Computed values

GaAl3Sb4 in R3m, (11-20) surface, 6.6 Å film by DFT-PBE => E_vac − E_VBM 4.82 eV
Cd2PI in R3m, (11-20) face, 4.3 Å film by DFT-PBEsol => E_vac − E_VBM 5.70 eV
BiSbSe2Te in R3m, sheet, 2 layers by TPSS => E_vac − E_VBM 5.36 eV
CaGaGeH in P3m1, (11-20) face, 8.3 Å film by HSE06@PBE => E_vac − E_VBM 4.30 eV
3C-SiC in F-43m, (110) surface, 10.9 Å film, hydrogen-capped by DFT-PBE => E_vac − E_VBM 5.08 eV
silica in Pna21, (100) face, 10.3 Å film by DFT-PBEsol => E_vac − E_VBM 7.00 eV; vs experimental value: SiO2 (amorphous): ionisation energy 9.4 eV
Sb2Se2Te in R3m, sheet, 3 layers by DFT (LDA) (remark: doubtful) => E_vac − E_VBM 5.45 eV
Li2TaNbO6 in R-3, (11-20) face, 7.7 Å film by PBE0@PBE => E_vac − E_VBM 8.49 eV
wurtzite indium phosphide, (11-20) face, 4.2 Å film by DFT-PBE => E_vac − E_VBM 5.58 eV; vs experimental value: InP (F-43m): ionisation energy 5.85 eV
InGaNAs in P3m1, (11-20) surface, 5.7 Å film by DFT-PBE => E_vac − E_VBM 5.12 eV
Sc2AlN3 in C2/c, (010) face, 13.9 Å film by vdW-DF-cx => E_vac − E_VBM 3.84 eV
quartz-type germania, (0001) face, 11.6 Å film by HSEsol => E_vac − E_VBM 9.76 eV
CaMg2Bi2 in P-3m1, (0001) face, 7.6 Å film by PBE0@PBE => E_vac − E_VBM 4.54 eV
Sb2SSeTe in R3m, sheet, 1 layer by PBE+D2 (remark: doubtful) => E_vac − E_VBM 5.85 eV
gamma-yttrium pyrosilicate, (010) face, 16.2 Å film by DFT-PBE => E_vac − E_VBM 6.54 eV
monoclinic Ba2BiTaO6, (010) face, 6.1 Å film by DFT-PBE => E_vac − E_VBM 5.20 eV
CsI3 in Pnma, (010) surface, 17.0 Å film by SCAN => E_vac − E_VBM 5.84 eV
wurtzite aluminum phosphide, (11-20) face, 5.8 Å film by DFT (LDA) => E_vac − E_VBM 5.94 eV
rutile magnesium fluoride in P42/mnm, (001) face, 4.6 Å film by HSE06@PBE => E_vac − E_VBM 9.45 eV
ordered GaAs0.5Sb0.5 in P3m1, (11-20) face, 10.6 Å film by PBE+D3(BJ) => E_vac − E_VBM 4.79 eV
MoW2S3Se3, sheet by DFT-PBEsol (remark: doubtful) => E_vac − E_VBM 5.89 eV
MgCdSSe in P3m1, (11-20) face, 12.5 Å film by PBE0@PBE => E_vac − E_VBM 6.87 eV
α-tin monoxide in P4/nmm, sheet, 2 layers by DFT (LDA) => E_vac − E_VBM 4.79 eV; vs experimental value: SnO (P4/nmm): ionisation energy 4.65 eV (film, p-type, measured in air, photoelectron spectroscopy in air)
copper aluminum ditelluride in I-42d, (110) face, 4.2 Å film by DFT-PBEsol => E_vac − E_VBM 5.48 eV
In2GaSb3 in P3m1, (11-20) surface, 6.8 Å film by DFT (LDA) => E_vac − E_VBM 4.70 eV
ZrSnS4 in P2/m, sheet, 1 layer by DFT-PBEsol => E_vac − E_VBM 6.53 eV
As, Te substituting for As in a sheet, 1 in 32 by MS2 (remark: doubtful) => E_vac − E_VBM 4.20 eV
Ga3As2Sb in Imm2, (010) face, 12.6 Å film by DFT (LDA) => E_vac − E_VBM 4.75 eV
In3PAs2 in P3m1, (11-20) face, 4.2 Å film by DFT-r2SCAN => E_vac − E_VBM 5.39 eV
ordered Sc0.5Al0.5N in R-3m, (11-20) face, 7.6 Å film by SCAN => E_vac − E_VBM 3.83 eV
palladium(II) fluoride in Pa-3, (001) face, 5.3 Å film by DFT-PBE (remark: doubtful: the cells may differ in a second way, such as a distortion that only some of them made, so their differences needn't come from the stated change) => E_vac − E_VBM 6.60 eV
germanium nitride, (0001) film, about 8 Å thick, with P for the outermost N by RPBE => E_vac − E_VBM 5.44 eV